Calculated properties

crystal	space group	case	theory	result
Zr3Ru	P4/mmm, No. 123	-	DFT (r2SCAN)	crystallographic density D_x 7.73 g/cm3; signed distance to the hull of all other phases (positive above) 43 meV atom⁻¹; E_coh 6.16 eV atom⁻¹; total DOS at the Fermi energy 0.87 per eV per atom
TiMoN2	Pnma, No. 62	neutral missing nitrogen atom	DFT (r2SCAN)	vacancy-induced change in total magnetic moment 0.00 μB
Sr2MnGe2OS6	P-421m	-	DFT (r2SCAN)	shear modulus μ 20 GPa; Young's modulus of elasticity 53 GPa
L10 PdZn	P4/mmm	(211) surface	r2SCAN+rVV10	work function 4.47 eV